DFT results

- MgHgZn$_2$Te$_4$ (magnesium mercury zinc telluride) (space group Cm, monoclinic): DFT (PBE) heat of formation -0.47 eV per atom
- Zr$_3$Mo$_2$WN$_6$ (zirconium molybdenum tungsten nitride) (space group P3m1, trigonal): DFT (PBE) DOS near E$_F$ (about ±0.4 eV) 0.389 states/eV per atom
- rock salt NaCl: PBE0@PBE calculated minimum direct energy gap 7.271 eV; vs expt.: band gap = 8.5 eV (rock-salt, approximate)
- CuAu-ordered InGaSb$_2$, under uniaxial strain of +1.2% in the [100] direction: MACE-MPA-0 (machine-learned potential) lowest ω$_{opt}$(Γ) (< 0 if imaginary) 50.76 1/cm
- GaAl$_6$N$_7$ (gallium aluminum nitride) (space group R3m, rhombohedral), at a pressure of 10 GPa: DFT (PBEsol) volume change -4.459 %
- InCl (space group I4/mmm): r2SCAN+rVV10 harmonic average of the effective mass of holes over crystal directions 0.800 m0
- Cu-Ta-Co compound CuTaCo$_2$ (space group P4/mmm, tetragonal): r2SCAN+rVV10 net magnetization 0.26 μB/atom
- Ga$_5$As$_4$Sb (space group R3m, rhombohedral), (10$\bar{1}$0) biaxial strain, ε = -3%: vdW-DF-C09 V/N 23.6 A^3/atom
- 2H-gallium(III) antimonide, under +1.12% shear between [1$\bar{1}$00] and [11$\bar{2}$0]: PET-MAD-S 1.6 (machine-learned potential) lowest ω$_{opt}$(Γ) (< 0 if imaginary) 49.93 1/cm
- BaPbZr$_2$O$_6$ (barium lead zirconium oxide) (space group Amm2, orthorhombic), (001) biaxial strain, ε = +4.5%: MACE-MPA-0+D3(BJ) (machine-learned potential) V/N 15.9 A^3/atom
- rhombohedral LN (space group R3c, rhombohedral), under uniaxial strain of +1% in the [11$\bar{2}$0] direction: HSE06@PBE calculated band-gap energy 5.41 eV; vs expt.: unstrained LiNbO3 (R3c): band gap = 4.0 eV (approximate)
- PbHgS2 (space group R3m): HSE06@PBE calculated minimum direct energy gap 1.758 eV
- ZrTiO4 (space group P21/m), at 5 GPa: DFT (PBE) a-axis length 5.277 angstrom, b 3.381 angstrom, lattice parameter c 7.414 angstrom, theoretical density 5.241 g/cm³, average nearest-neighbor distance 1.981 angstrom, shortest O–neighbor distance in the first coordination shell 1.946 angstrom; vs expt.: ZrTiO4 (orthorhombic, Pbcn) at ambient pressure: density = 5.15 g/cm³ (theoretical density from unit cell)
- ZnTiO$_3$ (zinc metatitanate) (space group C2/m, monoclinic): MACE-MPA-0 (machine-learned potential) lowest ω$_{opt}$(Γ) (< 0 if imaginary) 90.87 1/cm
- willemite-II trisilicon tetranitride (space group I$\bar{4}$3d, cubic), under uniaxial strain of -1% in the [111] direction: GFN1-xTB (tight binding) strain energy 1.066 meV/atom, stress along the uniaxial loading direction (positive for tension) -3.301 GPa
- Ca$_2$CoNi$_2$Ge$_2$ (calcium cobalt nickel germanide) (space group Pmma, orthorhombic): DFT (PBE) maximum local spin moment 0.720 μ_B
- Y2AsPSe8 (space group I-4m2): PW91 (remark: doubtful: it includes the strain energy of another functional's geometry) heat of formation -0.71 eV per atom
- In6PAs3Sb2 (space group Cm): DFT (PBEsol) calculated band-gap energy 0.00 eV
- LuVS$_4$ (lutetium vanadium sulfide) (space group I4$_1$/amd, tetragonal), under uniaxial strain of -3% in the [110] direction: DFT (PBEsol) harmonic average of the effective mass of holes over crystal directions 1.101 m0, strain energy 1.548 meV/atom, stress along the uniaxial loading direction (positive for tension) -0.715 GPa
- Ti$_2$SiPb (space group P$\bar{6}$m2, hexagonal): DFT (PBEsol) a-axis length 3.471 angstrom, lattice parameter c 7.365 angstrom, theoretical density 7.152 g/cm³, average nearest-neighbor distance 2.617 angstrom, shortest Ti–neighbor distance in the first coordination shell 2.500 angstrom, d$_{max}$ from Ti to its first coordination shell 2.500 angstrom
- Hg-Al compound HgAl$_3$ (space group P$\bar{6}$m2, hexagonal): WC V/N 17.6 A^3/atom
- BiMnO$_2$S (space group P4mm, tetragonal): AM05 net magnetization 0.80 μB/atom
- PbZnSnSe4 (space group I-4): WC (remark: doubtful: it includes the strain energy of another functional's geometry) heat of formation -0.34 eV per atom
- InBNSb (space group R3m, rhombohedral), under uniaxial strain of -1.5% in the [11$\bar{2}$0] direction: DFT (PBEsol) a-axis length 3.617 angstrom, lattice parameter c 18.13 angstrom, theoretical density 6.403 g/cm³, average nearest-neighbor distance 1.880 angstrom, shortest N–neighbor distance in the first coordination shell 1.515 angstrom, d$_{max}$ from N to its first coordination shell 1.515 angstrom
- P, sheet: MS2 E$_{vac}$ − E$_{CBM}$ 3.90 eV
- NbAs (niobium monoarsenide) (space group I4$_1$md, tetragonal), (100) biaxial strain, ε = +3%: PET-OMat-S (machine-learned potential) strain energy 19.79 meV/atom, average of the two in-plane principal stresses (tension taken as positive) 5.855 GPa
- ScPb$_2$TaSe$_6$ (scandium lead tantalum selenide) (space group Fm$\bar{3}$m, cubic): SevenNet-l3i5 (machine-learned potential) (remark: without LO-TO splitting) highest Γ-point phonon frequency 282 1/cm
- trigonal In₄TeSeS₂ (space group P3m1, No. 156), biaxial ε_∥ = -1.5%, (0001) plane: HSE03 calculated minimum direct energy gap 0.675 eV
- Hg$_5$SSe$_4$ (space group R3m, rhombohedral), under uniaxial strain of +1% in the [0001] direction: DFT (PBEsol) mean transverse strain ε$_{trans}$ -0.315 %
- SnGe$_3$O$_8$ (space group C2/m, monoclinic), lattice parameters set to SnSi$_3$O$_8$ values: HSEsol calculated minimum direct energy gap 4.771 eV
- karrooite (magnesium dititanate), (001) biaxial strain, ε$_∥$ = +2%, ε$_⊥$ = 0: GFN1-xTB (tight binding) calculated band-gap energy 1.76 eV; vs expt.: unstrained MgTi2O5 (Cmcm): band gap = 3.6 eV (298 K)
- Hf$_2$TiSnO$_8$ (hafnium titanium tin oxide) (space group P$\bar{4}$2m, tetragonal): MACE-MPA-0 (machine-learned potential) (remark: without LO-TO splitting) highest Γ-point phonon frequency 713 1/cm